First-principles data

bare Pt(111), Cl atom (bonded to Mo, and to Pt of the surface; Cl-Mo 2.73 Å, Cl-surface Pt 2.34 Å) of intact adsorbed MoO2Cl2, coverage 0.94 per nm² by r²SCAN on r²SCAN+rVV10 geometries (remark: partly dissociated, with a bond stretched by over 18%) → net Bader charge of the chlorine atom in the ground state -0.42 e, Bader charge on Cl in the core-hole state, including the charge of the hole 0.03 e, screening electrons gained by the adsorbate with the core hole (Bader count, which overstates charge transfer) 0.66
amorphous HfO2 with 6.7 F per nm², Cl atom (bonded to Si, and to Hf of the surface) of intact adsorbed SiCl4, coverage 0.84 per nm² by r²SCAN on r²SCAN+rVV10 geometries (remark: one small patch, and a learned potential made the glass; the surface is metastable, as it has a lower form; at best metastable, as a reacted form is lower) → net Bader charge of the chlorine atom in the ground state -0.73 e, Bader charge on Cl in the core-hole state, including the charge of the hole 0.00 e, screening electrons gained by the adsorbate with the core hole (Bader count, which overstates charge transfer) 0.09
bare CoSi2(111), ending in a Si-Co-Si trilayer, Cl atom (bonded to W; Cl-W 2.36 Å) of intact adsorbed WCl5, coverage 0.91 per nm² by r²SCAN on r²SCAN+rVV10 geometries (remark: may be in another magnetic state; at best metastable, as a reacted form is lower; a charge-transfer final state, so the main line may lie higher) → Bader charge on Cl in the core-hole state, including the charge of the hole 0.02 e, screening electrons gained by the adsorbate with the core hole (Bader count, which overstates charge transfer) 0.90
bare zinc-blende ZnS(110), Cl atom (bonded to Mo; one of 2 alike) of intact adsorbed MoO2Cl2, coverage 0.82 per nm² by r²SCAN on r²SCAN+rVV10 geometries (remark: less sure, as electrons probably drifted into a level that the hole pulls down) → Bader charge on Cl in the core-hole state, including the charge of the hole 0.09 e, screening electrons gained by the adsorbate with the core hole (Bader count, which overstates charge transfer) 0.33
MoN (space group No. 62), chlorine trapped by the molybdenum vacancy, Cl next to 5 Mo and 6 N, host N displaced off the lattice sites by r2SCAN → q_Bader(Cl) -0.65 e, chlorine atomic volume V from Bader partitioning 14.8 Å^3
pristine Mo(110), Cl atom (bonded to W, and to Mo of the surface; one of 2 alike) of intact adsorbed WCl5, coverage 0.89 per nm² by r²SCAN on r²SCAN+rVV10 geometries (remark: at best metastable, as a reacted form is lower) → net Bader charge of the chlorine atom in the ground state -0.58 e, Bader charge on Cl in the core-hole state, including the charge of the hole -0.06 e, screening electrons gained by the adsorbate with the core hole (Bader count, which overstates charge transfer) 0.69